| crystal | space group | system | theory | calculated minimum direct band gap [eV] |
|---|---|---|---|---|
| InTaO3 | #12 | (100) surface plane, 9.5 Å slab | GGA-PBEsol | 1.051 |
| Cu2InGaSe2Te2 | #5 | (100) surface plane, 11.8 Å slab | GGA-PBEsol | 0.849 |